Simulation summary

Q: What does PET-MAD corrected by r2SCAN, by classical dynamics give for ZrTa2B6 (P6/mmm, no. 191) (temperature: 1600)?
A: The mean linear thermal expansion from 300 K to 1600 K in dynamics under a potential corrected by DFT is 9.0 10⁻⁶/K.